First-principles data

Q: What does HSE06 give for BaAuZn$_2$Ga [I4mm]?
A: The N(E) within ~0.4 eV of E$_F$ is 0.410 states/eV per atom.

Task: estimate the PET-OMat-S (machine-learned potential) result for TaSn$_2$ (101) [I4/mcm] (6.5 Å film) (remark: doubtful: the cells may differ in a second way, such as a distortion that only some of them made, so their differences needn't come from the stated change).
Answer: specific surface energy 0.97 J m-2

Task: estimate the PBEsol result for the (010) surface of NbFeGe [Pnma] (9.5 Å film).
Answer: specific surface energy 2.49 J m-2

Task: estimate the r2SCAN+D3(BJ) result for I at the S position (site 3 of 3) in Hf$_2$PtS$_6$ [P$\bar{3}$m1] (1 in 24) (remark: doubtful).
Answer: net magnetic moment of the simulation cell (spin only) 0.152 μB and largest atomic spin magnetic moment 0.024 μB

Q: What does r2SCAN+SOC give for a neutral In vacancy (site 4 of 4) in CaLa$_2$In$_9$ [P4/mmm] (24-atom cell)?
A: The N(E) within ~0.4 eV of E$_F$ is 0.499 states/eV per atom.

Task: estimate the mBEEF result for Mn at the Ir position (site 1 of 2) in Ti$_6$Ir$_7$Al$_{16}$ [Fm$\bar{3}$m] (1 in 7) (remark: doubtful: it includes the strain energy of another functional's geometry).
Answer: substitution energy 2.85 eV

Q: What does PBEsol give for Fe substituting for Ni in Nb4NiInC2 [P-6m2] (1 in 4)?
A: The substitution energy is 0.46 eV.

Q: What does HISS give for NbVRu$_2$ (110) [P4/mmm] (4.1 Å film)?
A: The N(E) within ~0.2 eV of E$_F$ is 0.918 states/eV per atom.

Task: estimate the PBEsol result for Ba$_2$ZrSnO$_6$ [Fm$\bar{3}$m] (remark: doubtful: two programs disagree under PBEsol).
Answer: Hill shear modulus 94.84 GPa, isotropic Young's modulus in the Voigt–Reuss–Hill (VRH) scheme 237.3 GPa, Poisson's ratio (Voigt–Reuss–Hill average) 0.251, longitudinal wave velocity of the polycrystalline aggregate 6.507 km s⁻¹, v$_t$ (polycrystal) 3.751 km s⁻¹ and Debye temperature from elastic constants 510.8 K

Task: estimate the HSE06 result for orthorhombic BeSiN$_2$ (010) (8.6 Å film).
Answer: E$_{vac}$ − E$_{VBM}$ 7.15 eV

Q: What does r2SCAN+D3(BJ)-ATM give for a neutral Bi vacancy (site 2 of 2) in ZrPd$_{12}$Bi$_3$ [P4/mmm] (32-atom cell, from the pure elements) (remark: doubtful: it includes the strain energy of another functional's geometry)?
A: The E$_f$ is 1.73 eV.

Q: What does PBEsol give for a neutral Al vacancy in Ag3Al [P4/mmm] (32-atom cell)?
A: The N(E) within ~0.4 eV of E$_F$ is 0.280 states/eV per atom.

Q: What does HSE06 give for Sc4Rh3Cu [P4/mmm]?
A: The calculated bandgap is 0.00 eV.

Q: What does vdW-DF3-opt1 give for Bi at the Ta position in TaPt$_2$Se$_6$ [P$\bar{3}$m1] (1 in 4)?
A: The N(E) within ~0.4 eV of E$_F$ is 0.244 states/eV per atom.

Q: What does HISS+SOC give for SrCu$_2$Se$_2$ (11$\bar{2}$0) [P$\bar{3}$m1] (8.2 Å film)?
A: The calculated bandgap is 2.25 eV.

Q: What does mBEEF give for In at the Si position (3-fold site) in Yb$_3$Si$_5$ [P31m] (1 in 15) (remark: doubtful)?
A: The N(E) within ~0.4 eV of E$_F$ is 0.377 states/eV per atom.